crystal	space group	method	result
Mg5Rh3	Cmmm	r2SCAN meta-GGA	⟨V_Bader⟩(Mg) 5.8 Å^3; ⟨V_Bader⟩(Rh) 32.4 Å^3
Ca3PdAl3	C2/m	r2SCAN meta-GGA	⟨V_Bader⟩(Ca) 15.9 Å^3; ⟨V_Bader⟩(Pd) 36.1 Å^3; ⟨V_Bader⟩(Al) 30.3 Å^3
BaTa12S16	Cm	r2SCAN meta-GGA	⟨V_Bader⟩(Ba) 28.6 Å^3; ⟨V_Bader⟩(Ta) 13.4 Å^3; ⟨V_Bader⟩(S) 21.6 Å^3
BaSrCa2Pt	P4/mmm	r2SCAN meta-GGA	⟨V_Bader⟩(Ba) 37.3 Å^3; ⟨V_Bader⟩(Sr) 59.5 Å^3; ⟨V_Bader⟩(Ca) 25.7 Å^3; ⟨V_Bader⟩(Pt) 58.8 Å^3